Computed values

Formula  Space group  Case  Method  Result
Ge2SiN4  Cc, monoclinic  (001) plane strained biaxially by -0.5%  PBEsol  cell parameter a 6.721 Å; cell length b 9.440 Å; cell length c 5.813 Å; density 5.056 g/cm^3; mean nearest-neighbor separation 1.786 Å; d_min(Si–first shell) 1.745 Å
SnPtTe4  -  two-dimensional crystal  PBE  mean nearest-neighbor separation 2.755 Å; geometric thickness (center to center of the outermost atoms) 3.308 Å; cell parameter a 4.074 Å; cell length b 7.056 Å; average Te-site bond length (3 nearest neighbors) 2.833 Å
RuIr2Co2  I4/mmm, tetragonal  -  MACE-MPA-0 (machine-learned potential)  formation enthalpy 0.03 eV per atom
rock-salt carborundum  Fm-3m, cubic  -  PBE  N(E) within ~0.2 eV of EF 0.139 states/eV per atom; average vF 5.274 10⁵ m/s
W2PtNi  Pmmm, orthorhombic  (001) plane strained biaxially by +1%  PBE  distance from Ni to its farthest first-shell neighbor 2.749 Å; out-of-plane strain ε⊥ for the (001) orientation -0.623 %
FePtNi2  Pmma  +1.5% biaxial strain in the (100) plane  PBEsol  magnetic moment per atom 1.19 Bohr magnetons per atom
Ti5MnSn5  Immm, orthorhombic  -  PBE  volume 19.6 Å3/atom
Co8Si3Ge  Pm, monoclinic  -  WC  spin polarization P close to the Fermi level -6.98 %; largest atomic spin magnetic moment 0.325 μ_B
GeSi2N4  Imma, orthorhombic  uniaxial [100] strain of +2.4%, laterally clamped  PBE0@PBE  calculated bandgap 3.67 eV
Sn3SiGe4  R3, rhombohedral  -  r2SCAN  cell parameter a 10.29 Å; cell length c 6.443 Å; density 5.692 g/cm^3; mean nearest-neighbor separation 2.533 Å; d_min(Si–first shell) 2.382 Å; distance from Si to its farthest first-shell neighbor 2.576 Å
YCl (yttrium monochloride)  -  two-dimensional crystal, biaxially strained in plane by -1.2%  PBE  calculated bandgap 0.00 eV
AlSbO4  P3121  +1.5% biaxial strain in the (0001) plane  PBE  cell parameter a 5.414 Å; cell length c 11.94 Å; density 3.496 g/cm^3; mean nearest-neighbor separation 1.792 Å; d_min(Sb–first shell) 1.886 Å; distance from Sb to its farthest first-shell neighbor 1.893 Å
ZnN2H4Se  P21, monoclinic  -  PET-OMAD-S (machine-learned potential)  volume 10.9 Å3/atom
Mg3HgO4  Cmmm, orthorhombic  (100) plane strained biaxially by -2.25%  PBE  lowest Γ-point phonon frequency excluding acoustic modes (imaginary reported as negative) 83.35 cm⁻¹
HfNbCN  P4/mmm, tetragonal  -  MS2  volume 11.5 Å3/atom
Sn2SiGeSe8  -  two-dimensional crystal, biaxially strained in plane by +2.4%  LDA  VBM depth below vacuum 6.05 eV